DFT results

r2SCAN+rVV10 run on bare Cu(111), tetrakis(dimethylamido)hafnium adsorbed on a full inhibitor layer of trichloro(propyl)silane (bound by Si(nPr)Cl3 → SiC3H7Cl2* + Cl*; 2.0 per nm²), less one molecule per cell,, 1.48 nm² cell finished: d_min(H_molecule–Cu_surface) = 2.03 angstrom, precursor Hf height relative to the top of the undisturbed layer (highest heavy atom) = 0.6 angstrom, Bader charge of the adsorbate = 0.17 e